Computed values

PBE predicts that ordered Sn0.6Ge0.3Si0.1 in R3m (+1.6% (0001) biaxial strain) has a lattice constant a of 4.504 angstrom, a c lattice constant of 54.28 angstrom, a density of 5.006 g cm⁻³, an average distance from each atom to its closest neighbor of 2.697 angstrom, a shortest bond length from Sn to its first coordination sphere of 2.626 angstrom and a d_max from Sn to its first coordination shell of 2.876 angstrom. r²SCAN+D3(BJ)-ATM gives NaGe2N3 in Cmc21 (-2.25% strain along [010], no Poisson relaxation) an E_strained − E_unstrained of 5.234 meV per atom and a uniaxial tensile stress (negative in compression) of -6.237 GPa. PBE predicts that Ni2InSb in Fm-3m (P = 8 GPa) has a mean atomic volume of 15.5 Å^3/atom. WC predicts that HfWCSi in R3m (+0.8% (0001) biaxial strain) has a calculated band gap of 0.00 eV. PBEsol gives Zn2SnGeO6 in R3 (under biaxial strain of +2.25% in the (0001) plane, other dimensions fixed) a directional harmonic mean hole mass ⟨1/mh*⟩⁻¹ of 2.696 m_e. PBE+D3(BJ) predicts that WMoS2Se2 in Cm (strained +1.2% in shear between [010] and [001]) has an E_strained − E_unstrained of 0.709 meV per atom and a tangential stress of 1.028 GPa. MACE-MPA-0 (machine-learned potential) predicts that Pd5CdSe in P4/mmm has a formation energy of -0.29 eV per atom. PBEsol gives CaPbHf2O6 in P4mm a mean atomic volume of 13.8 Å^3/atom.